gas-phase dissociation AlHMe2⁺ → AlHMe⁺ + CH3 | ωB97M-V//ωB97X-D3(BJ) (remark: not checked against measurements) | dissociation energy at 0 K 0.87 eV